Simulation summary

Task: estimate the HSE06+D3(BJ) result for S substituting for Te in Hf3Te2 (space group I4/mmm) (10% S).
Answer: DOS near EF (about ±0.4 eV) 0.360 states/eV per atom

Task: estimate the GGA-PBEsol result for the neutral Vac(Mo) defect in Be12 Mo1 (space group I4/mmm) (periodic cell with 52 atoms).
Answer: DOS near EF (about ±0.4 eV) 0.177 states/eV per atom

Q: What does SCAN+rVV10 give for the Ir(Pt) defect in Al1 Pt2 (space group Fm-3m) (substitution level 1/16)?
A: The DOS near EF (about ±0.4 eV) is 0.336 states/eV per atom.

Task: estimate the OFR2 result for the neutral Vac(Ta) defect (site 1 of 3) in C1 N3 Nb2 Ta6 (space group P2/m) (periodic cell with 24 atoms).
Answer: DOS near EF (about ±0.4 eV) 0.410 states/eV per atom

Task: estimate the rSCAN result for Ag1 Li3 O4 (space group Pmmm).
Answer: DOS near EF (about ±0.4 eV) 0.201 states/eV per atom

Task: estimate the GGA-PBEsol result for the N(O) defect in cubic ReO3 (space group Pm-3m) (2.08% N doping).
Answer: DOS near EF (about ±0.4 eV) 0.214 states/eV per atom

Q: What does HSEsol give for Au3 La1 (space group P63/mmc)?
A: The DOS near EF (about ±0.4 eV) is 0.337 states/eV per atom, the arithmetic mean of the Voigt and Reuss shear moduli is 22.14 GPa, the polycrystalline Young's modulus (Hill) is 61.64 GPa, the elastic modulus C11 is 101.9 GPa, the elastic modulus C12 is 80.20 GPa and the elastic modulus C13 is 87.76 GPa.

Q: What does r²SCAN give for Al1 Ga1 In2 Zr4 (space group P4/mmm)?
A: The DOS near EF (about ±0.4 eV) is 0.566 states/eV per atom and the energy relative to the composition-weighted average of Zr2InAl and Zr2InGa in their P4/mmm forms is 3.524 meV atom⁻¹.